DFT results

WC run on AgAl7 [Fm-3m], Pd substituting for Ag, 1 in 4 finished: density of electronic states g(E) within roughly 0.4 eV on either side of the Fermi level = 0.368 states/eV per atom
PBEsol run on Li2PbGeS3Se [Cm], (010) surface, film thickness 13.8 Å finished: ionization energy = 5.1 eV
PET-OMat-S (machine-learned potential) run on MnFeAl [P4/nmm], (100) surface, film thickness 5.6 Å finished: surface energy = 2.4 J/m²
r2SCAN+rVV10 run on CdSn7O8 [Pmm2], 2D form, 2L (remark: doubtful) finished: conduction band minimum below the vacuum level = 4.5 eV
r²SCAN run on Cu2Nb8O21 [C2/m] finished: formation energy from the elements = -2.6 eV per atom
HSE06 run on ordered Pt2AgSe1.5S1.5 [P3m1] finished: reciprocal of the direction-averaged inverse hole effective mass = 0.907 m₀, mixing enthalpy with respect to P-3m1 Pt2AgSe3 and P-3m1 Pt2AgS3 = 9.298 meV/atom
PBEsol run on La4CuZn [P4/mmm] (remark: without LO-TO splitting) finished: top zone-centre optical mode = 129 1/cm
PBEsol run on ordered Ga0.875Al0.125Sb [Amm2], substitutional zinc on the gallium site (site 3 of 4), 1 out of 14 finished: calculated energy gap between occupied and unoccupied states = 0.000 eV
HSE06 run on orthorhombic CuSe, substitutional bromine on the selenium site (4-fold site), 1 out of 18 finished: substitution energy E_sub = 0.3 eV
r²SCAN run on Ta6OsRu [P4/mmm] finished: volume = 17 Å³/atom
HSE06 run on ordered In0.375Ga0.375Al0.25P [Pm], substitutional mercury on the gallium site (site 1 of 3), 1 out of 6 finished: calculated largest spacing between adjacent energy levels near the Fermi level = 1.508 eV, calculated energy gap between occupied and unoccupied states = 0.000 eV
PBEsol run on LaPd7As2 [I4/mmm], (100) surface, 6.2 Å film finished: surface energy = 1.2 J/m²
r2SCAN+SOC run on Pt2AuZn6 [C2/m], (100) surface, film thickness 8.1 Å (remark: doubtful: it includes the strain energy of another functional's geometry) finished: surface energy = 1.5 J/m²
HSE12 run on BaTiO3 [Amm2], substitutional lutetium on the barium site, 25% Lu-doped finished: calculated largest spacing between adjacent energy levels near the Fermi level = 3.932 eV, calculated energy gap between occupied and unoccupied states = 0.000 eV; vs experiment: undoped BaTiO3 (tetragonal, P4mm): band gap = 3.3 eV
r2SCAN+SOC run on Ti3SnC [Cmcm], neutral Sn vacancy, 30-atom cell finished: density of electronic states g(E) within roughly 0.4 eV on either side of the Fermi level = 0.708 states/eV per atom
vdW-DF run on hexagonal delafossite YCuO2, substitutional germanium on the copper site, 1 out of 8 (remark: doubtful: it includes the strain energy of another functional's geometry) finished: substitution energy E_sub = 1.1 eV